Computed values

transition-state theory with Eckart tunneling on r²SCAN-D4//ωB97X-D3(BJ) gives the gas-phase protolysis TaF5 + HCl → TaClF4 + HF (remark: the same calculation in ωB97M-V missed its lab check on rates) a log10(k_∞/cm³ molecule⁻¹ s⁻¹) at 100 °C of -14.6, a log10(k_∞/cm³ molecule⁻¹ s⁻¹) at 200 °C of -14.2, a log10(k_∞/cm³ molecule⁻¹ s⁻¹) at 300 °C of -13.9 and a log10(k_∞/cm³ molecule⁻¹ s⁻¹) at 400 °C of -13.7.